Simulation summary

compound  symmetry  method  result
ordered Sc0.25Ga0.75N  Cm, #8  ensemble Monte Carlo (on r2SCAN's valleys corrected by HSE06)  fall of the electrons' velocity between the field of its maximum and twice that field 48 %; maximum drift velocity of electrons 2.89 10⁷ cm/s; field at which electrons reach 90% of their maximum velocity 130 kV/cm; electron mobility along the field by Monte Carlo 1700 cm²/(V s); field at the electrons' peak velocity 180 kV/cm; mean energy of electrons at 300 kV/cm 1.106 eV
Cu2GaAlSe2S2  C2  ensemble Monte Carlo (on r2SCAN's valleys corrected by HSE06)  fall of the electrons' velocity between the field of its maximum and twice that field 23 %; maximum drift velocity of electrons 1.66 10⁷ cm/s; field at which electrons reach 90% of their maximum velocity 28 kV/cm; electron mobility along the field by Monte Carlo 880 cm²/(V s); field at the electrons' peak velocity 39 kV/cm; mean energy of electrons at 100 kV/cm 0.545 eV
BeCdGe2As4  I-4, #82  ensemble Monte Carlo (on r2SCAN's valleys corrected by HSE06)  fall of the electrons' velocity between the field of its maximum and twice that field 14 %; maximum drift velocity of electrons 1.00 10⁷ cm/s; field at which electrons reach 90% of their maximum velocity 12 kV/cm; electron mobility along the field by Monte Carlo 1400 cm²/(V s); mean energy of electrons at 100 kV/cm 0.421 eV; mean velocity of electrons over their first 50 nm at 100 kV/cm 1.77 10⁷ cm/s
AgGaTe2  I-42d  ensemble Monte Carlo (on r2SCAN's valleys corrected by HSE06)  fall of the electrons' velocity between the field of its maximum and twice that field 35 %; maximum drift velocity of electrons 1.53 10⁷ cm/s; field at which electrons reach 90% of their maximum velocity 4.8 kV/cm; electron mobility along the field by Monte Carlo 3500 cm²/(V s); field at the electrons' peak velocity 6.6 kV/cm; mean energy of electrons at 100 kV/cm 0.631 eV
chalcopyrite zinc germanium diarsenide  -  ensemble Monte Carlo (on r2SCAN's valleys corrected by HSE06)  fall of the electrons' velocity between the field of its maximum and twice that field 29 %; maximum drift velocity of electrons 1.48 10⁷ cm/s; field at which electrons reach 90% of their maximum velocity 1.2 kV/cm; electron mobility along the field by Monte Carlo 16000 cm²/(V s); field at the electrons' peak velocity 1.7 kV/cm; mean energy of electrons at 100 kV/cm 0.521 eV
BeGeAsP  Cc  ensemble Monte Carlo (on r2SCAN's valleys corrected by HSE06)  fall of the electrons' velocity between the field of its maximum and twice that field 8 %; maximum drift velocity of electrons 0.975 10⁷ cm/s; field at which electrons reach 90% of their maximum velocity 28 kV/cm; electron mobility along the field by Monte Carlo 730 cm²/(V s); mean energy of electrons at 100 kV/cm 0.247 eV; mean velocity of electrons over their first 50 nm at 100 kV/cm 1.25 10⁷ cm/s